Calculated properties

According to rev-vdW-DF2, a single Rh adatom on α-cristobalite SiO2(101) with 4.9 NH2 per nm² (before reaction with the surface) (remark: the same calculation in r2SCAN+rVV10 missed its lab check; the surface is metastable, as it has a lower form) has a binding energy against the free atom (positive if bound) of 2.47 eV.

At the r2SCAN+rVV10 level, one Re atom on free-standing monolayer 1T-PtS2 with one S vacancy in the upper face (remark: not checked against measurements; the saddle is unconfirmed; a trap on the path costs more to leave; from below, a trap on the path costs more to leave) shows a barrier to pass through the sheet from where it lands (from above) of 3.98 eV and a barrier to pass through the sheet from where it lands (from below) of 0.99 eV.

According to r2SCAN ΔSCF, an O atom (of a hydroxyl; neighbours Ga at 1.83 Å (which has 4 O), Zn at 1.95 Å (4 O); H at 0.996 Å; 1.0 Å from the defect) at interstitial H (charge -1; as a hydroxyl; nearest metals Ga at 2.4 Å, Zn at 2.5 Å, Zn at 2.5 Å, Ga at 2.8 Å and Ga at 3.0 Å) in amorphous Ga-Zn oxide (Ga:Zn = 1:1) (remark: a learned potential made the glass; metals trap two of the electrons; without the cell's charged background, about 0.2 eV higher per unit of positive charge) has a core-level O 1s binding-energy shift (relative to its element's mean in the defect-free film) of 0.95 eV.

At the optB88-vdW//rev-vdW-DF2 level, the reaction SiI2* → SiI* + I* on Si-terminated hexagonal MoSi2(10-11) (remark: the same calculation in rev-vdW-DF2 missed its lab check) shows an energy of the transition state relative to the gas-phase reactant of -2.47 eV.

At the r2SCAN meta-GGA level, an O atom (neighbours Zn at 1.87 Å (which has 3 O), Ga at 1.88 Å (4 O), In at 2.01 Å (5 O); 4.05 Å from the defect) at an O vacancy holding one H (charge 0; as H on metal; the missing O was bonded to 2 In, 1 Ga and 1 Zn; nearest metals Ga at 1.8 Å, In at 2.0 Å, In at 2.5 Å, Zn at 2.6 Å and In at 3.2 Å) in low-density a-InGaZnO4 (ρ = 5.53 g/cm³) (remark: not checked against measurements; a learned potential made the glass; this form is never the stable one in HSE06) shows an isotropic ¹⁷O hyperfine coupling of -41.3 MHz, a principal ¹⁷O hyperfine value (smallest in size) of -28.1 MHz, a principal ¹⁷O hyperfine value (middle in size) of -28.5 MHz and a principal ¹⁷O hyperfine value (largest in size) of -67.4 MHz.

According to r2SCAN meta-GGA, a complex of a Cl-for-Se substitution and H at an interstitial site in 2H-Se2W (2H polytype, at the measured lattice, charge 0, Cs symmetry, atom: the defect's Cl, with 1 H, 2 W and 2 Se as neighbours) has a single-atom (Einstein) wavenumber (stiffest axis, with all other atoms held) of 270 cm-1, a single-atom (Einstein) wavenumber (middle axis, with all other atoms held) of 241 cm-1 and a single-atom (Einstein) wavenumber (softest axis, with all other atoms held) of 236 cm-1.

At the HSE06 hybrid DFT level, a substitutional Ag dopant in Si (charge +1, spin 1, about Cs symmetry, nucleus: Si with 3 Si at 2.33 to 2.36 Å and 1 Ag at 2.47 Å, 4.12 Å from the atom with the most spin, mean of 2 alike) (remark: the ground state is unsure; the isotropic part lacks core polarization) shows an isotropic ²⁹Si hyperfine coupling a of -43.6 MHz and an axial ²⁹Si hyperfine coupling b (A∥ = a + 2b) of -17.3 MHz.

According to HSE06 + one-dimensional multiphonon theory, an Ir-for-Zr substitution in monoclinic O2Zr (#14) (net spin moment: 1 μB for charge 0, 0 μB for charge -1) (remark: the host also self-traps holes; from an extrapolated curve; other routes probably dominate; such values missed their lab check badly, and real capture can be far faster) has a direct multiphonon capture cross-section at 300 K (hole capture at charge -1) of 4.6e-23 cm², a direct multiphonon capture cross-section at 150 K (hole capture at charge -1) of 1.6e-23 cm², a direct multiphonon capture cross-section at 450 K (hole capture at charge -1) of 2.9e-22 cm², a direct multiphonon capture coefficient at 300 K (hole capture at charge -1) of 3e-16 cm³/s and an activation energy of the capture cross-section near 300 K (hole capture at charge -1) of 0.09 eV.

According to r2SCAN ΔSCF on r2SCAN+rVV10 geometries, a surface Hf atom (bonded to 6 O, and to O of the adsorbate; 1.6 Å below the adsorbate-free surface's top heavy atom) beside reacted H2O (split into OH (on Hf) and H (on N)) on aminated m-HfO2(001) with 3.8 bridging NH2/nm² and 3.8 bridging OH/nm² (surface coverage 0.95 nm⁻²) (remark: its lab check passed, but had no case like this; the surface is metastable, as it has a lower form; its calibration, in a metal, may not carry over; other products may be lower; less sure for a transition metal in a compound) has a core-level Hf 4f7/2 binding energy (from the vacuum level of the adsorbate-free surface, calibrated to one measured line) of 20.93 eV.

According to r2SCAN+rVV10, antipolar orthorhombic (Pbca) Hf0.5Zr0.5O2 with Gd on 12.5% of the cation sites and F on 6.25% of the anion sites (stress-free, one quasi-random Hf14Zr14Gd4O60F4 cell) has an effective coordination number of Gd of 6.9, a mean bond length of Gd of 2.289 Å, an effective coordination number of Hf of 6.8, a mean bond length of Hf of 2.137 Å, an effective coordination number of Zr of 6.7 and a mean bond length of Zr of 2.149 Å.

At the HSE06-D3(BJ)//r2SCAN+rVV10 level, the etch step SF6(g) → 3 F (each on 1 Al) + SF3 (on 1 N) (SF6 breaking its S-F bond) on bare AlN(10-10) (0.93 nm² cell) (remark: not checked against measurements; a spin crossing wasn't calculated; its electronic state is in doubt) shows an activation barrier (from the adsorbed state) of 0.48 eV, a transition-state energy (relative to the separated reactants) of 0.11 eV, a reverse barrier of 5.56 eV and an overall barrier (largest rise from any state to a later one) of 0.48 eV.

At the PBEsol ΔSCF on r2SCAN+rVV10 geometries level, a C atom (bonded to 3 H and Al; one of 2 alike) of intact adsorbed AlMe2Cl on hydroxylated anatase TiO2(001), with 4.7 terminal OH per nm² (coverage 0.78 per nm²) (remark: not checked against measurements; the real surface's full reconstruction is left out; at best metastable, as a reacted form is lower) shows a core-level C 1s binding-energy shift (relative to C bonded to 3 H and Al in gaseous AlMe2Cl) of -1.54 eV.

At the HSE06 hybrid DFT level, a complex of a Zr-for-Sc substitution and a Sc vacancy defect in cubic O3Sc2 (in the lowest-energy configuration along its migration path) (remark: a rival form or path lies close; not checked against measurements) shows a relaxation volume (charge -2, Fermi level at the valence band top) of 9.3 Å³ and a relaxation volume (charge -2, Fermi level at the conduction band bottom) of 6.7 Å³.

According to RPBE, (10-13) twin-boundary diffusion of interstitial Cu in WC-type TaN (remark: not checked against measurements) has a migration barrier (along [1-210]) of 1.39 eV and a migration barrier (along [30-3-2]) of 5.55 eV.

According to r2SCAN+rVV10//rev-vdW-DF2, the surface reaction SiClI_ads → SiCl_ads + I_ads on CoSi2(110), Co/Si termination (remark: not checked against measurements) has a reaction energy (each species adsorbed separately) of -0.90 eV.

According to r2SCAN+rVV10, a single Al adatom on Ir(111) under 1.5% of biaxial tension has a distance to the nearest Ir atom (at the easiest hop's saddle) of 2.37 Å, a height above the clean surface's outermost atom (at the easiest hop's saddle) of 1.87 Å, a Bader charge (at the easiest hop's saddle) of 1.37 e and a magnitude of its Hirshfeld spin moment (at the easiest hop's saddle) of 0.00 μB.

At the PW6B95-D3(BJ)//ωB97X-D3(BJ) level, the gas-phase reaction HfCl4 + HBr → HfBrCl3 + HCl (remark: the same calculation in ωB97M-V missed its lab check on activation energies) shows an activation enthalpy at 298 K (from separated reactants, singlet path) of 20.9 kJ/mol.

At the ωB97M-V//ωB97X-D3(BJ) level, the ligand-exchange pathway from Ti(CH3)Br3 + Al(CH3)3 to Ti(CH3)2Br2 + Al(CH3)2Br in the gas phase (remark: not checked against measurements) shows a reaction enthalpy at 298 K of -2.4 kJ/mol, a Gibbs energy of reaction at 100 °C and 1 bar of -9.2 kJ/mol, a Gibbs energy of reaction at 200 °C and 1 bar of -11.6 kJ/mol, a Gibbs energy of reaction at 300 °C and 1 bar of -14.1 kJ/mol and a Gibbs energy of reaction at 400 °C and 1 bar of -16.8 kJ/mol.

At the DFT (PBEsol) level, the band of the bend of GeH bonded to three Ge (8 modes per cell) at the reacting site after the step Ge-H* + SiMe3(NMe2) → Ge-SiMe3* + HNMe2 on fully H-covered Ge(111) surface (one terminal H per first-layer Ge) (lateral cell size 1.2 nm²) (remark: the product may have lower forms) shows a harmonic wavenumber (intensity-weighted mean) of 558 cm-1.

According to r2SCAN-D4/SMD//B3LYP-D4 with no outer waters and a literature proton hydration energy, the electrode reaction [Ni(NH3)5(H2O)]³⁺ + e⁻ ⇄ [Ni(NH3)5(H2O)]²⁺ (aqueous) (remark: the same calculation in ωB97M-V/SMD missed its lab check; the method's mean absolute error on like measurements is 0.26 V) has a standard reduction potential vs SHE of 1.13 V.

According to r2SCAN meta-GGA, a complex of a C-for-As substitution and a B vacancy defect in zinc-blende AsB (charge 0, C3v symmetry, local vibrational mode: the 2nd highest of 5, mostly of atoms other than the defect's C, 2-fold degenerate, in a phonon gap) (remark: its lab check passed, but had no case like this; a nearby empty level may soften the modes too much; another spin is lower in r2SCAN; less sure, as it changed much with one k-point) has a harmonic wavenumber of 532 cm-1.

According to LAK on r2SCAN geometries, an O atom (bonded to 1 In and 2 Ga; 2.84 Å from the defect) at interstitial H (charge +1; as a hydroxyl; nearest metals Ga at 2.3 Å, In at 2.4 Å, In at 2.6 Å, Ga at 2.7 Å and In at 2.9 Å) in a-InGaO (In:Ga = 1:2) (remark: such values missed their lab check; a learned potential made the glass) has a quadrupole coupling C_Q of ¹⁷O of 5.20 MHz.

At the r2SCAN+rVV10 level, the reaction 1/2 H2(g) → H(surface) on initially bare Mo(100), after adsorbing 2.5 H per nm² (0.79 nm² cell) (remark: this method missed its lab check; r2SCAN+rVV10's magnetism here may be an artefact) shows a mean reaction energy (from zero up to this coverage) of -0.85 eV and a mean reaction energy (from 1.3 per nm² up to this coverage) of -0.87 eV.

At the ωB97X-D3(BJ) level, the gas-phase ligand exchange Co(acac)2 + Si2H6 → CoH(acac) + CH3C(O)CHC(CH3)OSiH2SiH3 (acac: acetylacetonate) shows a Co-H distance (new bond in the first product) of 1.58 Å, a Co-H Mayer bond order (new bond in the first product) of 0.98, a Hirshfeld charge on the Co in the first product of 0.37 e, a Si-O distance (new bond in the second product) of 1.70 Å, a Si-O Mayer bond order (new bond in the second product) of 1.09 and a Hirshfeld charge on the Si at the reaction site in the second product of 0.28 e.

At the HSE06 on r2SCAN+rVV10 geometries level, Sn-doped m-ZrO2 (P21/c), 6.25 cat% Sn (epitaxially strained to the (111) plane of the polar phase at +2% biaxial strain, in its own lowest-energy orientation, single Zr30Sn2O64 SQS) (remark: not checked against measurements) shows a computed band gap (counting any defect levels) of 5.4 eV.

According to HSE06 hybrid DFT, an Os-for-Zn substitution in OZn (charge +3, spin 1/2, about Cs symmetry, nucleus: Zn with 3 O at 1.89 to 1.97 Å, 3.11 Å from the atom with the most spin) (remark: the isotropic part lacks core polarization) has an isotropic ⁶⁷Zn hyperfine coupling a of 13.1 MHz and an axial ⁶⁷Zn hyperfine coupling b (A∥ = a + 2b) of 0.56 MHz.

According to DFT (PBEsol), the band of the in-plane vibration of H bonded to three Rh (the higher in wavenumber of 2 such; one mode per cell) at the reacting site before the step NMe2* + H* → HNMe2 (earlier: HNMe2 dissociates at a bond to H) on pristine Rh(111) (lateral cell size 1.0 nm²) (remark: not checked against measurements) has an infrared intensity (per cell, field normal to the surface) of 0.1 km/mol.

At the rev-vdW-DF2 level, an ordered monolayer of the phosphonic acid C10H6F17O3P (R-PO(OH)2 → RPO3H* + ½ H2, R = 1H,1H,2H,2H-perfluorodecyl) on clean palladium (111) surface (3.05 × 10¹⁴ molecules/cm², 1 per cell) (remark: r2SCAN+rVV10's magnetism here may be an artefact) shows a number of gauche bonds in the tails of 0 per cell, a mean number of bonds to the surface of 2 per molecule and a mean bond length from the molecule's O to the surface's Pd of 2.15 Å.

At the rev-vdW-DF2 level, an ordered monolayer of the carboxylic acid C12H24O3 (R-COOH → RCOO* + H*, R = 11-hydroxyundecyl, H* on a surface anion) on bare rutile SnO2(110) (remark: not checked against measurements; sensitive to the slab's thickness; a small difference, which magnifies errors) shows a reaction energy per added molecule (on going from 2.33 to 3.11 per nm², negative if favourable) of -2.8 eV.

At the optB88-vdW//rev-vdW-DF2 level, the elementary step AlI3* → AlI2* + I* on the Al termination of Al3Ta(110) at 17.9 nm⁻² Ta precoverage (simulation cell of 1.4 nm² in the surface plane) (remark: the same calculation in rev-vdW-DF2 missed its lab check on clean surfaces' barriers; an adsorbed state may be short-lived; it may split as it lands; further bonds break past the saddle) shows an activation barrier from the adsorbed reactant of 0.03 eV.

According to PBEsol on r2SCAN+rVV10 geometries, anatase TiO2 with 4 Zn for Ti and 8 Sb for Ti in 12 formula units (lowest arrangement found, stress-free, space group Cm, the ideal anatase cell's axes a ≤ b) (remark: not checked against measurements) has a mean Born effective charge of O along a of -2.05 e, a mean Born effective charge of O along b of -1.98 e and a mean Born effective charge of O along c of -1.95 e.

According to PBEsol on HSE06 geometries, a Cr-for-Ga substitution in AsGa (charge 0, spin 3/2, about C3v symmetry, nucleus: As with 4 Ga at 2.45 Å, 6.25 Å from the atom with the most spin, mean of 3 alike) has a net spin on the atom (in its Voronoi cell) of 0.003 electrons.